Computed values

Task: estimate the r2SCAN+SOC result for a (100)-oriented surface of YOs2Si2 (I4/mmm, No. 139) (film 6.2 angstroms in thickness).
Answer: DOS within ~0.2 eV of EF 0.731 states/eV per atom